DFT results

## clean Mo(110) vs. amorphous Ta$_2$O$_5$ with 4.7 OH/nm², initial uptake of dicarbonyl(methylcyclopentadienyl)(nitrosyl)molybdenum with no inhibitor, P$_{prec}$ = 10 Pa
transition-state theory on optB88-vdW//r2SCAN+rVV10 (no better than guessing on published processes) results
remark: r2SCAN+rVV10 missed its lab check on sticking probabilities; first steps on ideal surfaces, not a film's selectivity; one patch of a glass that a learned potential made; the slab has a lower form; this approach missed its lab check on selectivity; uptake on Mo(110) may be too high; uptake on Ta2O5 may be too high
log10 of the uptake rate ratio of Mo(110) to Ta$_2$O$_5$ at 250 °C: 2.8
log10 of the uptake rate ratio of Mo(110) to Ta$_2$O$_5$ at 350 °C: 3.2